Simulation summary

[PET-OMat-S (machine-learned potential)] Hf2ZrNi (P4/mmm, tetragonal) (remark: without LO-TO splitting): highest zone-center phonon frequency = 170 cm⁻¹